zirconium boride (ZrB₂) (P6/mmm), vacancy-assisted Sc migration, at a Zr lattice site with a paired Zr vacancy, rich limits bounded by the pure elements or by spontaneously forming vacancies, no competing compounds included
functional: DFT (r2SCAN)
remark: this method missed its lab check; may not be converged with the cell's size; diffusion in real samples may be far faster
activation energy of diffusion with equilibrium vacancies (Zr-rich): 11.30 eV
activation energy of diffusion with equilibrium vacancies (B-rich): 8.10 eV

TiC (Fm-3m), Ga migration by the vacancy mechanism, on C's site, paired with a vacancy of C, rich limits set by the pure elements or spontaneous vacancies, ignoring other compounds
functional: RPBE on r²SCAN geometries
remark: the same calculation in r2SCAN missed its lab check; diffusion in real samples may be far faster
activation energy of diffusion with equilibrium vacancies (Ti-rich): 2.35 eV
activation energy of diffusion with equilibrium vacancies (C-rich): 2.85 eV

scandium trialuminide (Al₃Sc) (Pm3̄m), vacancy-assisted Y migration, Y_Al + V_Al start, lowest-energy pair with Y on the Sc site, rich limits from the elemental phases or spontaneous vacancy formation, competing phases ignored
functional: DFT (r2SCAN)
remark: this method missed its lab check; diffusion in real samples may be far faster
activation energy of diffusion with equilibrium vacancies (Al-rich): 2.50 eV
activation energy of diffusion with equilibrium vacancies (Sc-rich): 1.84 eV

hafnium(III) nitride (HfN) (Fm3̄m), vacancy-assisted Cd migration, at a Hf lattice site with a paired Hf vacancy, rich limits bounded by the pure elements or by spontaneously forming vacancies, no competing compounds included
functional: optB86b-vdW on r²SCAN geometries
remark: the same calculation in r2SCAN missed its lab check; diffusion in real samples may be far faster
activation energy of diffusion with equilibrium vacancies (Hf-rich): 5.91 eV
activation energy of diffusion with equilibrium vacancies (N-rich): 4.25 eV

RuAl (Pm-3m), Be migration by the vacancy mechanism, on Al's site, paired with a vacancy of Al, rich limits set by the pure elements or spontaneous vacancies, ignoring other compounds
functional: PBEsol on r²SCAN geometries
remark: the same calculation in r2SCAN missed its lab check; an upper bound; the vacancy wasn't relaxed in its final electronic state; diffusion in real samples may be far faster
activation energy of diffusion with equilibrium vacancies (Ru-rich): 5.60 eV
activation energy of diffusion with equilibrium vacancies (Al-rich): 6.85 eV

iridium monosilicide (IrSi) (Pnma), vacancy-assisted Pt migration, substitutional on the Si site, paired with a Si vacancy, b < a < c setting, chemical potentials limited by the elemental phases or spontaneous vacancy formation, competing compounds neglected
functional: DFT (r2SCAN)
remark: this method missed its lab check; an upper bound; diffusion in real samples may be far faster
activation energy of diffusion with equilibrium vacancies (Ir-rich): 2.32 eV
activation energy of diffusion with equilibrium vacancies (Si-rich): 3.78 eV

columbium carbide (NbC) (Fm3̄m), vacancy-assisted Y migration, at a Nb lattice site with a paired Nb vacancy, rich limits bounded by the pure elements or by spontaneously forming vacancies, no competing compounds included
functional: DFT (r2SCAN)
remark: this method missed its lab check; diffusion in real samples may be far faster
activation energy of diffusion with equilibrium vacancies (Nb-rich): 7.95 eV
activation energy of diffusion with equilibrium vacancies (C-rich): 7.88 eV

tungsten silicide (WSi₂) (I4/mmm), vacancy-assisted Ir migration, at a W lattice site with a paired W vacancy, rich limits bounded by the pure elements or by spontaneously forming vacancies, no competing compounds included
functional: optB86b-vdW on r²SCAN geometries
remark: the same calculation in r2SCAN missed its lab check; may not be converged with the cell's size; an upper bound; diffusion in real samples may be far faster
activation energy of diffusion with equilibrium vacancies (W-rich): 8.92 eV
activation energy of diffusion with equilibrium vacancies (Si-rich): 8.00 eV

vanadium(III) nitride (VN) (P6̄m2), vacancy-assisted Ge migration, substitutional on the V site, paired with a V vacancy, chemical potentials limited by the elemental phases or spontaneous vacancy formation, competing compounds neglected
functional: optB86b-vdW on r²SCAN geometries
remark: the same calculation in r2SCAN missed its lab check; a structure wasn't relaxed in its final electronic state; diffusion in real samples may be far faster
activation energy of diffusion with equilibrium vacancies (V-rich): 6.97 eV
activation energy of diffusion with equilibrium vacancies (N-rich): 4.23 eV

iridium(IV) oxide (IrO₂) (P4₂/mnm), vacancy-assisted Ge migration, at an Ir lattice site with a paired Ir vacancy, rich limits bounded by the pure elements or by spontaneously forming vacancies, no competing compounds included
functional: optB86b-vdW on r²SCAN geometries
remark: the same calculation in r2SCAN missed its lab check; diffusion in real samples may be far faster
activation energy of diffusion with equilibrium vacancies (Ir-rich): 7.63 eV
activation energy of diffusion with equilibrium vacancies (O-rich): 4.79 eV

N₂TaTi (I4₁/amd), vacancy-assisted In migration, ordered alloy, substitutional on the N site, paired with a N vacancy
functional: PBEsol on r²SCAN geometries
remark: the same calculation in r2SCAN missed its lab check; diffusion in real samples may be far faster
activation energy of diffusion with equilibrium vacancies (against N2): 3.91 eV

Nb (Im-3m), Bi migration by the vacancy mechanism, on Nb's site, paired with a vacancy of Nb
functional: PBEsol on r²SCAN geometries
remark: the same calculation in r2SCAN missed its lab check on differences between solutes
activation energy of diffusion with equilibrium vacancies: 3.22 eV
activation energy of diffusion at a fixed vacancy concentration: 0.36 eV

CNTi₂ (I4₁/amd), vacancy-assisted Be migration, ordered alloy, substitutional on the Ti site, paired with a Ti vacancy
functional: DFT (r2SCAN)
remark: this method missed its lab check; diffusion in real samples may be far faster
activation energy of diffusion with equilibrium vacancies (against bulk Ti): 9.05 eV

molybdenum monophosphide (MoP) (P6̄m2), vacancy-assisted Zr migration, at a Mo lattice site with a paired Mo vacancy, rich limits bounded by the pure elements or by spontaneously forming vacancies, no competing compounds included
functional: PBEsol on r²SCAN geometries
remark: the same calculation in r2SCAN missed its lab check; a structure wasn't relaxed in its final electronic state; diffusion in real samples may be far faster
activation energy of diffusion with equilibrium vacancies (Mo-rich): 6.52 eV
activation energy of diffusion with equilibrium vacancies (P-rich): 5.00 eV

RuSi (Pm-3m), Ag migration by the vacancy mechanism, on Si's site, paired with a vacancy of Si, rich limits set by the pure elements or spontaneous vacancies, ignoring other compounds
functional: PBEsol on r²SCAN geometries
remark: the same calculation in r2SCAN missed its lab check; may not be converged with the cell's size; diffusion in real samples may be far faster
activation energy of diffusion with equilibrium vacancies (Ru-rich): 2.71 eV
activation energy of diffusion with equilibrium vacancies (Si-rich): 3.63 eV

HfC (Fm-3m), Nb migration by the vacancy mechanism, on Hf's site, paired with a vacancy of Hf, rich limits set by the pure elements or spontaneous vacancies, ignoring other compounds
functional: optB86b-vdW on r²SCAN geometries
remark: the same calculation in r2SCAN missed its lab check; diffusion in real samples may be far faster
activation energy of diffusion with equilibrium vacancies (Hf-rich): 14.28 eV
activation energy of diffusion with equilibrium vacancies (C-rich): 12.86 eV